First-principles data

formula & symmetry & system & method & remark & result \\
\hline
Ta$_{4}$AlC$_{3}$ MAX phase & - & r2SCAN structure & HSE06 + Boltzmann transport with a constant relaxation time & the same calculation in r2SCAN missed its lab check on Hall coefficients for a constant mean free path & ordinary weak-field Hall coefficient at 295 K (negative if electron-like) (field along a) -8.50 ×10⁻¹⁰ m³/C; ordinary weak-field Hall coefficient at 295 K (negative if electron-like) (field along c) -1.69 ×10⁻¹⁰ m³/C; ordinary weak-field Hall coefficient at 295 K (negative if electron-like) (averaged over directions) -6.23 ×10⁻¹⁰ m³/C \\
Ge1 Ru1 Ti1 & Ima2, orthorhombic & r2SCAN structure, axes c < a < b & r2SCAN + Boltzmann transport with a constant relaxation time & this method missed its lab check on Hall coefficients for a constant mean free path; so anisotropic that a polycrystal's value can lie far from the mean & ordinary weak-field Hall coefficient at 295 K (negative if electron-like) (field along a) -6.52 ×10⁻¹⁰ m³/C; ordinary weak-field Hall coefficient at 295 K (negative if electron-like) (field along b) 9.42 ×10⁻¹⁰ m³/C; ordinary weak-field Hall coefficient at 295 K (negative if electron-like) (field along c) -6.31 ×10⁻¹⁰ m³/C; ordinary weak-field Hall coefficient at 295 K (negative if electron-like) (averaged over directions) -1.14 ×10⁻¹⁰ m³/C \\
Sr1 Zn5 & Pnma, orthorhombic & r2SCAN structure, axes b < c < a & HSE06 + Boltzmann transport with a constant relaxation time & the same calculation in r2SCAN missed its lab check on Hall coefficients for a constant mean free path; a component's sign depends on the scattering that is assumed & ordinary weak-field Hall coefficient at 295 K (negative if electron-like) (field along a) 1.25 ×10⁻¹⁰ m³/C; ordinary weak-field Hall coefficient at 295 K (negative if electron-like) (field along b) 0.332 ×10⁻¹⁰ m³/C; ordinary weak-field Hall coefficient at 295 K (negative if electron-like) (field along c) -0.043 ×10⁻¹⁰ m³/C; ordinary weak-field Hall coefficient at 295 K (negative if electron-like) (averaged over directions) 0.513 ×10⁻¹⁰ m³/C \\
C14 Laves phase Na$_{2}$Ba & P6$_{3}$/mmc, hexagonal & r2SCAN structure & HSE06 + Boltzmann transport with a constant relaxation time & the same calculation in r2SCAN missed its lab check on Hall coefficients for a constant mean free path; a lower, magnetic state may exist & ordinary weak-field Hall coefficient at 295 K (negative if electron-like) (field along a) -4.55 ×10⁻¹⁰ m³/C; ordinary weak-field Hall coefficient at 295 K (negative if electron-like) (field along c) -4.29 ×10⁻¹⁰ m³/C; ordinary weak-field Hall coefficient at 295 K (negative if electron-like) (averaged over directions) -4.47 ×10⁻¹⁰ m³/C \\
Ru1 Sc2 Si2 & C2/m, monoclinic & r2SCAN structure, axes b < c < a & HSE06 + Boltzmann transport with a constant mean free path & the same calculation in r2SCAN missed its lab check; a component's sign depends on the scattering that is assumed; so anisotropic that a polycrystal's value can lie far from the mean & ordinary weak-field Hall coefficient at 295 K (negative if electron-like) (averaged over directions) 4.88 ×10⁻¹⁰ m³/C \\
orthorhombic dimolybdenum carbide & - & r2SCAN structure, axes a < c < b & HSE06 + Boltzmann transport with a constant mean free path & the same calculation in r2SCAN missed its lab check & ordinary weak-field Hall coefficient at 295 K (negative if electron-like) (field along a) -3.50 ×10⁻¹⁰ m³/C; ordinary weak-field Hall coefficient at 295 K (negative if electron-like) (field along b) 1.20 ×10⁻¹⁰ m³/C; ordinary weak-field Hall coefficient at 295 K (negative if electron-like) (field along c) -0.861 ×10⁻¹⁰ m³/C; ordinary weak-field Hall coefficient at 295 K (negative if electron-like) (averaged over directions) -1.05 ×10⁻¹⁰ m³/C \\
Ba1 Rh2 Si2 & P2$_{1}$/c, monoclinic & r2SCAN structure, axes b < c < a & LAK + Boltzmann transport with a constant relaxation time & the same calculation in r2SCAN missed its lab check on Hall coefficients for a constant mean free path; the mean Hall coefficient's sign depends on the scattering that is assumed; so anisotropic that a polycrystal's value can lie far from the mean & ordinary weak-field Hall coefficient at 295 K (negative if electron-like) (averaged over directions) -1.64 ×10⁻¹⁰ m³/C \\
sudburyite (palladium antimonide) & P6$_{3}$/mmc, hexagonal & r2SCAN structure & r2SCAN + spin-orbit coupling + Boltzmann transport with a constant mean free path & the same calculation in r2SCAN missed its lab check & ordinary weak-field Hall coefficient at 295 K (negative if electron-like) (field along a) -0.256 ×10⁻¹⁰ m³/C; ordinary weak-field Hall coefficient at 295 K (negative if electron-like) (field along c) -2.18 ×10⁻¹⁰ m³/C; ordinary weak-field Hall coefficient at 295 K (negative if electron-like) (averaged over directions) -0.898 ×10⁻¹⁰ m³/C \\
Nb1 Ni1 P2 & Pnma, orthorhombic & r2SCAN structure, axes b < a < c & PBEsol + Boltzmann transport with a constant mean free path & the same calculation in r2SCAN missed its lab check & ordinary weak-field Hall coefficient at 295 K (negative if electron-like) (field along a) 10.5 ×10⁻¹⁰ m³/C; ordinary weak-field Hall coefficient at 295 K (negative if electron-like) (field along b) 1.27 ×10⁻¹⁰ m³/C; ordinary weak-field Hall coefficient at 295 K (negative if electron-like) (field along c) 0.509 ×10⁻¹⁰ m³/C; ordinary weak-field Hall coefficient at 295 K (negative if electron-like) (averaged over directions) 4.08 ×10⁻¹⁰ m³/C \\
Cu1 Hf2 Si4 & Cmcm, orthorhombic & r2SCAN structure, axes c < a < b & r2SCAN + spin-orbit coupling + Boltzmann transport with a constant relaxation time & the same calculation in r2SCAN missed its lab check on Hall coefficients for a constant mean free path; a component's sign depends on the scattering that is assumed; so anisotropic that a polycrystal's value can lie far from the mean & ordinary weak-field Hall coefficient at 295 K (negative if electron-like) (field along a) 8.03 ×10⁻¹⁰ m³/C; ordinary weak-field Hall coefficient at 295 K (negative if electron-like) (field along b) -1.12 ×10⁻¹⁰ m³/C; ordinary weak-field Hall coefficient at 295 K (negative if electron-like) (field along c) 8.33 ×10⁻¹⁰ m³/C; ordinary weak-field Hall coefficient at 295 K (negative if electron-like) (averaged over directions) 5.08 ×10⁻¹⁰ m³/C \\
Au5 K1 & P6/mmm, hexagonal & r2SCAN structure & LAK + Boltzmann transport with a constant relaxation time & the same calculation in r2SCAN missed its lab check on Hall coefficients for a constant mean free path & ordinary weak-field Hall coefficient at 295 K (negative if electron-like) (field along a) -0.855 ×10⁻¹⁰ m³/C; ordinary weak-field Hall coefficient at 295 K (negative if electron-like) (field along c) -3.33 ×10⁻¹⁰ m³/C; ordinary weak-field Hall coefficient at 295 K (negative if electron-like) (averaged over directions) -1.68 ×10⁻¹⁰ m³/C \\
RbAu4In2 & I4/mcm & r2SCAN structure & PBEsol + Boltzmann transport with a constant relaxation time & the same calculation in r2SCAN missed its lab check on Hall coefficients for a constant mean free path; the mean Hall coefficient's sign depends on the scattering that is assumed; so anisotropic that a polycrystal's value can lie far from the mean & ordinary weak-field Hall coefficient at 295 K (negative if electron-like) (field along a) -2.70 ×10⁻¹⁰ m³/C; ordinary weak-field Hall coefficient at 295 K (negative if electron-like) (field along c) 7.94 ×10⁻¹⁰ m³/C; ordinary weak-field Hall coefficient at 295 K (negative if electron-like) (averaged over directions) 0.846 ×10⁻¹⁰ m³/C \\
Lu1 Ru2 Si2 & I4/mmm, tetragonal & r2SCAN structure & LAK + Boltzmann transport with a constant mean free path & the same calculation in r2SCAN missed its lab check & ordinary weak-field Hall coefficient at 295 K (negative if electron-like) (field along a) 1.78 ×10⁻¹⁰ m³/C; ordinary weak-field Hall coefficient at 295 K (negative if electron-like) (field along c) 1.12 ×10⁻¹⁰ m³/C; ordinary weak-field Hall coefficient at 295 K (negative if electron-like) (averaged over directions) 1.56 ×10⁻¹⁰ m³/C \\
La1 Pd2 Si2 & I4/mmm, tetragonal & r2SCAN structure & HSE06 + Boltzmann transport with a constant relaxation time & the same calculation in r2SCAN missed its lab check on Hall coefficients for a constant mean free path & ordinary weak-field Hall coefficient at 295 K (negative if electron-like) (field along a) 1.32 ×10⁻¹⁰ m³/C; ordinary weak-field Hall coefficient at 295 K (negative if electron-like) (field along c) -1.88 ×10⁻¹⁰ m³/C; ordinary weak-field Hall coefficient at 295 K (negative if electron-like) (averaged over directions) 0.253 ×10⁻¹⁰ m³/C \\
Ca1 Sn1 & Cmcm, orthorhombic & axes c < a < b & r2SCAN + Boltzmann transport with electron-phonon scattering & this method missed its lab check on Hall coefficients for a constant mean free path & ordinary weak-field Hall coefficient at 295 K (negative if electron-like) (field along a) -11.5 ×10⁻¹⁰ m³/C; ordinary weak-field Hall coefficient at 295 K (negative if electron-like) (field along b) 8.89 ×10⁻¹⁰ m³/C; ordinary weak-field Hall coefficient at 295 K (negative if electron-like) (field along c) -0.401 ×10⁻¹⁰ m³/C; ordinary weak-field Hall coefficient at 295 K (negative if electron-like) (averaged over directions) -0.995 ×10⁻¹⁰ m³/C \\
TiNiGe & Pnma & r2SCAN structure, axes b < a < c & HSE06 + Boltzmann transport with a constant mean free path & the same calculation in r2SCAN missed its lab check; its Fermi surface is small, so slight doping could change this greatly; so anisotropic that a polycrystal's value can lie far from the mean & ordinary weak-field Hall coefficient at 295 K (negative if electron-like) (field along a) -243 ×10⁻¹⁰ m³/C; ordinary weak-field Hall coefficient at 295 K (negative if electron-like) (field along b) 75.0 ×10⁻¹⁰ m³/C; ordinary weak-field Hall coefficient at 295 K (negative if electron-like) (field along c) 87.3 ×10⁻¹⁰ m³/C; ordinary weak-field Hall coefficient at 295 K (negative if electron-like) (averaged over directions) -27.0 ×10⁻¹⁰ m³/C \\
Pd3Tl2S2 & R-3m & r2SCAN structure & r2SCAN + Boltzmann transport with a constant relaxation time & this method missed its lab check on Hall coefficients for a constant mean free path; a component's sign depends on the scattering that is assumed & ordinary weak-field Hall coefficient at 295 K (negative if electron-like) (field along a) -2.91 ×10⁻¹⁰ m³/C; ordinary weak-field Hall coefficient at 295 K (negative if electron-like) (field along c) 3.05 ×10⁻¹⁰ m³/C; ordinary weak-field Hall coefficient at 295 K (negative if electron-like) (averaged over directions) -0.922 ×10⁻¹⁰ m³/C \\
Ca2 Cd1 Pt2 & Immm, orthorhombic & r2SCAN structure, axes a < b < c & LAK + Boltzmann transport with a constant relaxation time & the same calculation in r2SCAN missed its lab check on Hall coefficients for a constant mean free path & ordinary weak-field Hall coefficient at 295 K (negative if electron-like) (field along a) -0.788 ×10⁻¹⁰ m³/C; ordinary weak-field Hall coefficient at 295 K (negative if electron-like) (field along b) -1.49 ×10⁻¹⁰ m³/C; ordinary weak-field Hall coefficient at 295 K (negative if electron-like) (field along c) -0.897 ×10⁻¹⁰ m³/C; ordinary weak-field Hall coefficient at 295 K (negative if electron-like) (averaged over directions) -1.06 ×10⁻¹⁰ m³/C \\
β-Ni3Sb & Fm-3m & r2SCAN structure & LAK + Boltzmann transport with a constant relaxation time & the same calculation in r2SCAN missed its lab check on Hall coefficients for a constant mean free path; the lattice has imaginary phonons at 295 K in one or more functionals & ordinary weak-field Hall coefficient at 295 K (negative if electron-like) 0.248 ×10⁻¹⁰ m³/C \\
Ca2Au2Pb & P4/mbm & r2SCAN structure & r2SCAN + Boltzmann transport with a constant mean free path & this method missed its lab check; the mean Hall coefficient's sign depends on the scattering that is assumed; the bands' parts of the mean Hall coefficient nearly cancel, so unequal scattering could change even its sign & ordinary weak-field Hall coefficient at 295 K (negative if electron-like) (field along a) -0.813 ×10⁻¹⁰ m³/C; ordinary weak-field Hall coefficient at 295 K (negative if electron-like) (field along c) -0.699 ×10⁻¹⁰ m³/C; ordinary weak-field Hall coefficient at 295 K (negative if electron-like) (averaged over directions) -0.775 ×10⁻¹⁰ m³/C \\
SrPd2Sb2 & P4/nmm & r2SCAN structure & r2SCAN + Boltzmann transport with a constant mean free path & this method missed its lab check; so anisotropic that a polycrystal's value can lie far from the mean & ordinary weak-field Hall coefficient at 295 K (negative if electron-like) (field along a) 3.06 ×10⁻¹⁰ m³/C; ordinary weak-field Hall coefficient at 295 K (negative if electron-like) (field along c) -1.89 ×10⁻¹⁰ m³/C; ordinary weak-field Hall coefficient at 295 K (negative if electron-like) (averaged over directions) 1.41 ×10⁻¹⁰ m³/C \\
La2Ni2In & Pbam & r2SCAN structure, axes c < a < b & r2SCAN + Boltzmann transport with a constant relaxation time & this method missed its lab check on Hall coefficients for a constant mean free path; so anisotropic that a polycrystal's value can lie far from the mean & ordinary weak-field Hall coefficient at 295 K (negative if electron-like) (field along a) 0.396 ×10⁻¹⁰ m³/C; ordinary weak-field Hall coefficient at 295 K (negative if electron-like) (field along b) -1.83 ×10⁻¹⁰ m³/C; ordinary weak-field Hall coefficient at 295 K (negative if electron-like) (field along c) -12.9 ×10⁻¹⁰ m³/C; ordinary weak-field Hall coefficient at 295 K (negative if electron-like) (averaged over directions) -4.77 ×10⁻¹⁰ m³/C \\
Au2 In2 Sr1 & Pnma, orthorhombic & r2SCAN structure, axes b < a < c & r2SCAN + Boltzmann transport with a constant relaxation time & this method missed its lab check on Hall coefficients for a constant mean free path & ordinary weak-field Hall coefficient at 295 K (negative if electron-like) (field along a) 1.74 ×10⁻¹⁰ m³/C; ordinary weak-field Hall coefficient at 295 K (negative if electron-like) (field along b) 2.45 ×10⁻¹⁰ m³/C; ordinary weak-field Hall coefficient at 295 K (negative if electron-like) (field along c) 3.24 ×10⁻¹⁰ m³/C; ordinary weak-field Hall coefficient at 295 K (negative if electron-like) (averaged over directions) 2.48 ×10⁻¹⁰ m³/C \\
Ge6 Ir7 Sc4 & Im-3m, cubic & r2SCAN structure & PBEsol + Boltzmann transport with a constant relaxation time & the same calculation in r2SCAN missed its lab check on Hall coefficients for a constant mean free path & ordinary weak-field Hall coefficient at 295 K (negative if electron-like) -1.63 ×10⁻¹⁰ m³/C \\